We ran r2SCAN+rVV10 on the reaction Sn-O-H* + SiCl4 → Sn-O-SiCl3* + HCl (next cycle's ligand exchange; following O-H* + SnCl4 → O-SnCl3* + HCl and then O-SnCl3* + H2O → O-SnCl2(OH)* + HCl and then O-SnCl2(OH)* + H2O → O-SnCl(OH)2* + HCl and then O-SnCl(OH)2* + H2O → O-Sn(OH)3* + HCl; the grafted Sn is bonded to one O and one OH of the surface) on low-cristobalite SiO$_{2}$(101) carrying 4.9 single (Q³) SiOH groups per 100 Å² (computational cell spanning 1.63 nm^2) (remark: the starting surface has a lower form; charges from the smooth valence density) and found that its Bader charge of the reacting O atom at the transition state is -1.45 e, its Bader charge of the reacting H atom at the transition state is 0.67 e, its Bader charge of the reacting Si atom at the transition state is 2.92 e and its Bader charge of the reacting Cl atom at the transition state is -0.71 e. We ran RPBE on r2SCAN geometries on a recoiling In atom in InGaAs2 (CuAu-ordered zinc blende structure, bonded to 4 As, 144-atom cell at 0 K, kicked along [1 0.68 -0.52], 62° from pointing at a bonded neighbour, on a line that passes 1.3 Å from the As atom 4.7 Å ahead, one trajectory after a recoil of 10.9 eV) (remark: not checked against measurements) and found that its energy stored in the relaxed damage is 4.04 eV. We ran r2SCAN+rVV10 on the reaction Zr(hfac)3* + F* + Hhfac(g) → Zr(hfac)4* + HF(g) at a top Zr atom (originally bonded to 6 F) on non-crystalline ZrF$_{4}$ (in-plane supercell area: 1.39 nm2) (remark: not checked against measurements; a state may be metastable; crowded by its periodic images; one site of one small amorphous model) and found that its reaction energy of the ligand's uptake is 0.96 eV. When an O atom (bonded to 2 H, and to Co of the surface) of intact adsorbed H2O on bare Co(0001) (coverage 1.19 per nm²) is calculated with r2SCAN ΔSCF on r2SCAN+rVV10 geometries (remark: not checked against measurements), the core-level O 1s binding-energy shift (relative to O bonded to 2 H in gaseous H2O, after adding the adsorbate-free surface's work function) is -1.62 eV, the initial-state part of the O 1s shift (relative to O bonded to 2 H in gaseous H2O, after adding the adsorbate-free surface's work function) is 2.20 eV and the final-state (screening) part of the O 1s shift (relative to O bonded to 2 H in gaseous H2O, after adding the adsorbate-free surface's work function) is -3.82 eV. When randomly distributed N interstitials in cobalt monosilicide (CoSi) [P2$_{1}$3, no. 198] (concentration of 12.0 per 100 lattice sites, magnetic moments initialized parallel, no lattice vibrations, isotropic average, spin-up and spin-down channels conducting in parallel) is calculated with PBEsol + Kubo-Greenwood (remark: not checked against measurements; spin mixing could raise it; unreliable and perhaps mostly an artifact, as the method gives even the perfect crystal a sizable resistivity; the host has few or slow carriers, so it may be off severalfold; not fully relaxed), the residual resistivity is 342 μΩ cm and the residual resistivity per defect concentration is 29 μΩ cm per % of sites. We ran r2SCAN on HSE06 geometries on the germanium–silicon complex ($\mathrm{Ge_{La}}$–$\mathrm{Si_{La}}$) in hexagonal lanthana (charge +1, spin 1/2, about C1 symmetry, nucleus: O with 1 Si at 1.67 Å and 2 La at 2.42 to 2.43 Å, 2.77 Å from the atom with the most spin) (remark: this charge is never the stable one) and found that its quadrupole coupling eQVzz/h of ¹⁷O is -2.12 MHz and its net spin on the atom (in its Voronoi cell) is 0.051 electrons. When bond cleavage in HCOOH* to yield COOH* and H* on Mo(321) with an acetylacetonate adlayer of 1.8 ligands nm⁻² (1.67 nm² cell, acac: acetylacetonate) is calculated with harmonic transition-state theory on optB88-vdW//rev-vdW-DF2 (remark: the same calculation in rev-vdW-DF2 missed its lab check on clean surfaces' barriers; the layer has a lower arrangement that the search missed; any barrier to entering the layer is left out), the log10 of the reaction probability per collision from the gas (300 °C, if the layer doesn't block it) is 0.0. We ran harmonic transition-state theory on r2SCAN+rVV10//rev-vdW-DF2 on the reaction Ti(N(CH3)2)2Cl2* → Ti(CH3NCH2)(N(CH3)2)Cl2* + H* on Si-terminated C54-TiSi2(111) precovered with 8.8 Cl per nm² (1.36 nm² cell) (remark: the same calculation in rev-vdW-DF2 missed its lab check on clean surfaces' barriers; the barrier may be too high, as the path starts above the reactants' lowest state; the surface itself rearranges; counts from the reactant's rearranged layer; the top may be too high, as its layer is in a higher form than the reactant's; the search may have missed a lower arrangement of the layer; may include a further rebuilding of the surface; may be too fast, as any rise to the separated fragments isn't counted) and found that its log10 of the reaction probability per collision from the gas (300 °C, if the layer doesn't block it) is -14.7. We ran DFT-r2SCAN on an O atom (neighbours Ga at 1.83 Å (which has 4 O), Ga at 1.88 Å (5 O), Ga at 1.91 Å (4 O); 3.2 Å from the defect) at an O vacancy (charge 0; the missing O was bonded to 2 Ga and 1 Zn; nearest metals Ga at 1.5 Å, Ga at 1.6 Å, Zn at 3.3 Å, Ga at 3.3 Å and Ga at 3.5 Å) in amorphous Ga-Zn oxide (Ga:Zn = 2:1) (remark: such values missed their lab check; a learned potential made the glass) and found that its quadrupole coupling C_Q of ¹⁷O is 4.54 MHz and its field-gradient asymmetry η is 0.38. When SiH$_{3}$N(CH$_{3}$)$_{2}$* → SiH$_{2}$N(CH$_{3}$)$_{2}$* + H* on Mo-precovered, Si-terminated tetragonal MoSi$_{2}$(112) (19.4 Mo/nm²) (periodic surface cell of 1.24 square nanometres) is calculated with rev-vdW-DF2 (remark: this method missed its lab check on clean surfaces' barriers; the surface itself rearranges; the layer rearranges into a lower form than its reference; an adsorbed state may be short-lived; it may split as it lands; the barrier may be far too high, as the top wasn't joined to the reactant; no saddle, as the path falls straight to the products; further bonds break past the saddle), the energy of the proposed path's top above the adsorbed reactant is 0.44 eV. We ran DFT (LDA) on antipolar orthorhombic (Pbca) ZrO2 with N on 3.12% of the anion sites and F on 3.12% of the anion sites (Zr$_{32}$O$_{60}$N$_{2}$F$_{2}$ supercell, cell shape and volume relaxed to zero stress) (remark: not checked against measurements) and found that its calculated band gap (counting any defect levels) is 3.48 eV. When an O atom (in C2H6AlO; bonded to C and Al; accepting an H bond from O) of the adsorbed product of the step O-AlMe2* + H2O2 → O-AlMe(OMe)* + H2O (earlier: AlMe3 monomer binds at O-H and loses Me as CH4) on (0001)-oriented α-Al$_{2}$O$_{3}$ with its surface hydroxylated to 15.3 bridging OH per nm² (surface coverage 0.73 nm⁻²) is calculated with r2SCAN ΔSCF on r2SCAN+rVV10 geometries (remark: its lab check passed, but had no case like this; the product may have lower forms), the core-level O 1s binding energy (from the vacuum level of the adsorbate-free surface, calibrated to one measured line) is 535.45 eV, the core-level O 1s binding-energy shift (relative to the substrate's own line) is 1.21 eV, the initial-state part of the O 1s shift (relative to the substrate's own line) is 0.50 eV and the final-state (screening) part of the O 1s shift (relative to the substrate's own line) is 0.71 eV.